First-principles data

Compound	Space group	Case	Method	Result
CuAu-ordered GaAlAs2	P-4m2	-	HSE06@PBE	theoretical band gap 1.5 eV
Ge2C3	R3m	-	LDA	density of electronic states g(E) within roughly 0.2 eV on either side of the Fermi level 0.124 states/eV per atom
cubic rubidium lead bromide	-	P = 4 GPa	WC	average electron effective mass 0.15 m0
Al2Ga3As4Sb	No. 160	biaxially strained by +0.8% in the (0001) plane	GFN1-xTB (tight binding)	strain energy 1.100 meV atom⁻¹; avg. in-plane stress (+ = tension) 0.920 GPa